HSE06+BSE run on YAlCl6 (space group C2) finished: binding energy of the lowest direct exciton = 1.453 eV, energy of the lowest bright exciton = 4.761 eV, refractive index at 589 nm with excitons = 1.889
GGA-PBEsol run on ScTaO4 (space group #88) finished: lowest optical phonon at the zone centre (negative if imaginary) = 73.50 cm⁻¹, mean electronic relative permittivity = 5.431, long-wavelength refractive index (mean over directions) = 2.330, birefringence (extraordinary less ordinary index) = -0.111
GGA-PBEsol run on VCr2 (space group #139) (remark: without LO-TO splitting) finished: highest zone-center phonon = 359 cm⁻¹
HSE run on Sm2CuAl (space group #123) finished: calculated band gap = 0.00 eV
r2SCAN+D3(BJ)-ATM run on MgPd2Al (space group #225) finished: volume = 14.7 Å³ per atom
r²SCAN run on ordered Mg0.4Cd0.2Zn0.4S (space group #119) finished: volume = 21.9 Å³ per atom
MACE-MPA-0 (machine-learned potential) run on In2Al5As4Bi3 (space group R3m), -0.8% uniaxial strain along [1-100] (remark: without LO-TO splitting) finished: highest zone-center phonon = 342 cm⁻¹
LDA run on Ta4W5 (space group P-3m1) finished: calculated band gap = 0.00 eV
DD-RSH-CAM run on NaScOsH6 (space group #216), using the NaLaOsH6 cell parameters finished: calculated smallest direct gap = 4.058 eV
HSE06+D3(BJ) run on Zr2PtS4Se2 (space group #12) finished: calculated band gap = 0.84 eV
PET-OMAD-S (machine-learned potential) run on Cs2MgPbSe4 (space group #121) finished: lowest optical phonon at the zone centre (negative if imaginary) = 49.51 cm⁻¹
MEAM (force field) run on VPd (space group #51), uniaxial ε_[100] = +1.5%, ε⊥ = 0 finished: energy relative to the unstrained cell = 3.118 meV/atom, uniaxial stress, positive in tension = 4.555 GPa
r²SCAN run on InGaSSe2 (space group #9) finished: lattice constant a = 6.909 Å, lattice constant b = 11.85 Å, lattice constant c = 6.891 Å, density = 4.687 g/cm³, mean distance to the nearest neighbour = 2.345 Å, β of the conventional cell = 109.8 °
r²SCAN run on CrCu3Te2Se2 (space group Cmm2) finished: density = 5.678 g/cm³, mean distance to the nearest neighbour = 2.419 Å, lattice constant a = 8.047 Å, lattice constant b = 8.278 Å, lattice constant c = 5.758 Å, mean distance from Se to its 4 nearest neighbours = 2.389 Å
r²SCAN run on MgSnTe2 (space group #166), P = 0.5 GPa finished: volume = 29.2 Å³ per atom
r²SCAN run on FeNi3 (space group P4/mmm), on the lattice of FePt3 (remark: doubtful) finished: magnetic moment = 0.23 μB per atom; vs measured: unstrained FeNi3 (Cu3Au type, Pm-3m): saturation moment per atom = 1.2 μB (ordered, approximate)
PET-OMat-S (machine-learned potential) run on Zr4CN3 (space group #47) finished: volume = 12.4 Å³ per atom
GGA-PBEsol run on SrPb4Se2S3 (space group #71) (remark: doubtful) finished: static dielectric constant = 94.9
GGA-PBEsol run on Sn3InO (space group #221), +1% equibiaxial strain in (001) finished: lowest optical phonon at the zone centre (negative if imaginary) = -178.5 cm⁻¹
GGA-PBEsol run on Zr3NbAl2C2 (space group P3m1) finished: bulk modulus = 143 GPa
r²SCAN run on Ta2Nb7 (space group C2/m), -2% biaxial strain in the (100) plane finished: lattice constant a = 13.99 Å, lattice constant b = 4.575 Å, lattice constant c = 5.378 Å, density = 10.47 g/cm³, mean distance to the nearest neighbour = 2.805 Å, shortest distance from Nb to its first shell of neighbours = 2.797 Å
r²SCAN run on AgCuHgGeSe4 (space group I-4), -0.5% biaxial strain in the (100) plane finished: volume = 24.7 Å³ per atom
rVV10 run on ZrSn2S2Se4 (space group #156) finished: formation energy = -0.73 eV per atom
GGA-PBEsol run on MgThN2 (space group Pmmn) finished: electron effective mass = 0.33 electron masses
LDA run on zinc blende Si0.5Ge0.5, (111)-plane biaxial strain: +1.5%, cell clamped out of plane finished: energy relative to the unstrained cell = 5.979 meV/atom, mean in-plane stress, positive in tension = 2.909 GPa
PET-OMat-S (machine-learned potential) run on HgCdZn2Te4 (space group P-4m2) finished: shear modulus (Hill average) = 17.00 GPa, Young's modulus (Hill average) = 44.34 GPa, elastic constant C11 = 63.64 GPa, elastic constant C12 = 18.02 GPa, elastic constant C13 = 31.14 GPa, elastic constant C33 = 51.98 GPa
PBEsol+SOC run on Ni5Al4Si (space group #123) finished: density of states within about 0.2 eV of the Fermi level = 0.380 states/eV per atom
rVV10 run on In2Se2S (space group #8) (remark: doubtful) finished: hole mass (harmonic mean over directions) = 1.023 m_e
GGA-PBEsol run on Sc5AlN6 (space group #47) finished: formation energy = -1.92 eV per atom
r²SCAN run on Sn3GeO8 (space group Cmmm) finished: volume = 11.4 Å³ per atom
r²SCAN run on α-Ge3N4, +1.2% equibiaxial strain in (11-20) finished: static dielectric constant = 9.2; vs measured: Ge3N4 (amorphous): static permittivity = 8 (film, vapor deposited, average over growth temperatures)
DSH run on CdZn2In2O6 (space group #160), +3% equibiaxial strain in (11-20) finished: calculated band gap = 2.71 eV